First-principles data

[r²SCAN] BaPt2In (space group P63/mmc): nearest neighbours (Pt–In) = 2.72 Å, nearest neighbours (Ba–Pt) = 3.22 Å
[r²SCAN] Fe2NiPt9 (space group P4/mmm): mean Bader basin volume (Fe) = 9.4 Å³, mean Bader basin volume (Ni) = 10.1 Å³, mean Bader basin volume (Pt) = 16.2 Å³
[r²SCAN] BaY2Ni4Ga2 (space group C2/m): electrons per atom (filled shells, Ga 4s) = 1.3, band centre from the Fermi level (filled shells, Ga 4s) = -6.89 eV, electrons per atom (filled shells, Ga 4p) = 2.7, band centre from the Fermi level (filled shells, Ga 4p) = -2.63 eV
[r²SCAN] SrBeAs2 (space group Fmm2): permittivity at 633 nm (ε1) = 10, permittivity at 633 nm (ε2) = 4.8
[r²SCAN] Mg3IrPt2In3 (space group P-62m): colour CIELAB (L*) = 83, colour CIELAB (a*) = 4, colour CIELAB (b*) = 8, colour CIELAB (C*) = 9
[r²SCAN] Ca2MgIrO6 (space group C2/m): mean Bader basin volume (Ca) = 11.7 Å³, mean Bader basin volume (Mg) = 4.4 Å³, mean Bader basin volume (Ir) = 10.2 Å³, mean Bader basin volume (O) = 12.8 Å³
[r²SCAN] Y4ScSe5 (space group I4/mmm): plasma frequency = 5.45 eV, rms Fermi velocity = 7.08 ×10⁵ m/s, resistivity times mean free path = 12.3 ×10⁻¹⁶ Ω m², lowest plasma frequency = 4.78 eV, highest plasma frequency = 5.76 eV, resistivity times mean free path along best axis = 11.1 ×10⁻¹⁶ Ω m²
[HSE] Li2Ba2AsP (space group P-6m2): calculated band gap = 1.61 eV
[r²SCAN] Sr2RhAu (space group Amm2): wavelength (dip in reflectance) = 660 nm, reflectance (dip in reflectance) = 49 %
[r²SCAN] AgIr4S8 (space group C2/m): plasma frequency = 1.81 eV, rms Fermi velocity = 2.56 ×10⁵ m/s, resistivity times mean free path = 41.5 ×10⁻¹⁶ Ω m², lowest plasma frequency = 0.91 eV, highest plasma frequency = 2.40 eV, resistivity times mean free path along best axis = 25.4 ×10⁻¹⁶ Ω m²
[r²SCAN] Cu2Sb-type Mn2Sb: log moment slope with log volume = 0.61, hydrostatic bulk modulus = 47.9 GPa
[r²SCAN] Co3RuIr4 (space group P4/mmm), Ir-193 Moessbauer spectrometry: mean isomer shift against Ir metal = 0.68 mm/s